DFT results

compound  space group  system  functional  result
KAgN2O4  Cm  -  SevenNet-l3i5+D3(BJ) (machine-learned potential)  atomic volume 16.6 Å3/atom
ordered Si0.5Ge0.5  P-6m2  external pressure of 2 GPa  revPBE  calculated minimum direct band gap 0.246 eV
GeBi2Se2Te2  I-4m2  -  PBE  ΔHf -0.11 eV per atom
Pd3Au3Al2  R-3m  -  MACE-MPA-0 (machine-learned potential)  bulk elastic modulus 104 GPa